First-principles data

## Sr$_{2}$Pt$_{4}$InSn$_{3}$ (space group P-4m2)
r²SCAN results
C$_{abs}$/V of a small sphere in water (400–700 nm): 30 μm²/μm³
C$_{abs}$/V of a small sphere in water (700–1350 nm): 5.8 μm²/μm³

## Ba3Ge2Te6 (space group I4/mmm)
r²SCAN+rVV10 results
C$_{abs}$/V of a small sphere in water (400–700 nm): 11 μm²/μm³
C$_{abs}$/V of a small sphere in water (700–1350 nm): 11 μm²/μm³

## SrPd$_{4}$SnP$_{2}$ (space group P4/mmm)
r²SCAN results
C$_{abs}$/V of a small sphere in water (400–700 nm): 25 μm²/μm³
C$_{abs}$/V of a small sphere in water (700–1350 nm): 7.2 μm²/μm³

## Hf3TiSb2P2 (space group P3m1)
r²SCAN results
C$_{abs}$/V of a small sphere in water (400–700 nm): 12 μm²/μm³
C$_{abs}$/V of a small sphere in water (700–1350 nm): 5.9 μm²/μm³

## Ta$_{2}$NbS$_{6}$ (space group C2/m)
r²SCAN+rVV10 results
C$_{abs}$/V of a small sphere in water (400–700 nm): 24 μm²/μm³
C$_{abs}$/V of a small sphere in water (700–1350 nm): 4.7 μm²/μm³

## BaAg$_{4}$Ga$_{2}$ (space group Cmmm)
r²SCAN results
C$_{abs}$/V of a small sphere in water (400–700 nm): 22 μm²/μm³
C$_{abs}$/V of a small sphere in water (700–1350 nm): 6.6 μm²/μm³

## Rh$_{3}$PdZn$_{4}$ (space group P4/mmm)
r²SCAN results
C$_{abs}$/V of a small sphere in water (400–700 nm): 20 μm²/μm³
C$_{abs}$/V of a small sphere in water (700–1350 nm): 6.9 μm²/μm³

## NiPd$_{3}$Al$_{4}$ (space group P4/mmm)
r²SCAN results
C$_{abs}$/V of a small sphere in water (400–700 nm): 30 μm²/μm³
C$_{abs}$/V of a small sphere in water (700–1350 nm): 2.8 μm²/μm³